1. ordered BeSn<sub>0.5</sub>Ge<sub>0.5</sub>BiAs (C2): HSE06 cell volume per atom 24.9 Å³/atom